At the r2SCAN level, O at an interstitial site in the Σ9(114)[1-10] symmetric tilt grain boundary of bcc Mo (one O atom per 0.21 nm² of boundary, pulled along its normal at 0 K with the lateral lattice held, 36-site bicrystal 4.5 Å across at its narrowest with boundaries 14 Å apart, strain counted from the clean bicrystal's length) shows a distance between the Mo-Mo neighbours that the load stretches most (at the highest stress) of 3.21 Å, a radius of the largest void, to the nearest nucleus (at the highest stress) of 2.2 Å and a largest lateral slip between neighbouring atoms (at the highest stress) of 0.2 Å.